crystal  space group  functional  density of states within about 0.2 eV of the Fermi level [states/eV per atom]  spin polarisation near the Fermi level [%]  largest spin moment on one atom [μB]
Pt3AlNi4  Pmm2  MGGAC  0.695  -53.94  0.937